{"formula": "Mn7FeAl8", "sg": "I4/mmm", "case": "close pair", "xc": "r²SCAN", "remark": "doubtful: the cells may differ in a second way, such as a distortion that only some of them made, so their differences needn't come from the stated change", "pair interaction energy (negative = attractive) [eV]": -0.582}
{"formula": "AuY7O12", "sg": "#15", "case": "well-separated dopants", "xc": "HSE06", "remark": "doubtful: the cells may be in different spin or electronic states, so their differences needn't come from the stated change", "pair interaction energy (negative = attractive) [eV]": 0.006}
{"formula": "Ir14PtAl3", "sg": "Cmmm", "case": "middle pair", "xc": "HSE06", "remark": "doubtful: it includes the strain energy of another functional's geometry", "pair interaction energy (negative = attractive) [eV]": -0.060}
{"formula": "CoSi31", "sg": "P1", "case": "middle pair", "xc": "r²SCAN", "remark": "doubtful: a label or description may not fit the structure that was computed", "pair interaction energy (negative = attractive) [eV]": 0.236}
{"formula": "Pt19Ir2Rh15", "sg": "#8", "case": "middle pair", "xc": "PET-OMat-S (machine-learned potential)", "pair interaction energy (negative = attractive) [eV]": -0.003}
{"formula": "Y4Zn2Ge2AsN7", "sg": "Cm", "case": "close pair", "xc": "HSE06", "remark": "doubtful: the reference from which the result counts may be unsound", "pair interaction energy (negative = attractive) [eV]": 4.131}
{"formula": "Ir4SeO7", "sg": "#148", "case": "closely spaced impurity pair", "xc": "PET-OMat-S (machine-learned potential)", "pair interaction energy (negative = attractive) [eV]": -1.246}
{"formula": "AlMnY3PS6", "sg": "#1", "case": "middle pair", "xc": "HSE12", "remark": "not the ground state; doubtful: it includes the strain energy of another functional's geometry", "pair interaction energy (negative = attractive) [eV]": 0.751}
{"formula": "Ru4SeCl9Br2", "sg": "#8", "case": "closely spaced impurity pair", "xc": "HSE06+D3(BJ)", "remark": "doubtful: it includes the strain energy of another functional's geometry", "pair interaction energy (negative = attractive) [eV]": -0.065}
{"formula": "Zn8BeTe9", "sg": "#8", "case": "closely spaced impurity pair", "xc": "PBEsol", "pair interaction energy (negative = attractive) [eV]": -0.004}
{"formula": "AlGa6TiAs8", "sg": "#1", "case": "well-separated dopants", "xc": "LDA", "remark": "doubtful: it includes the strain energy of another functional's geometry", "pair interaction energy (negative = attractive) [eV]": -0.232}
{"formula": "PbY7Ca4O16", "sg": "#8", "case": "closely spaced impurity pair", "xc": "SevenNet-l3i5+D3(BJ) (machine-learned potential)", "pair interaction energy (negative = attractive) [eV]": -0.268}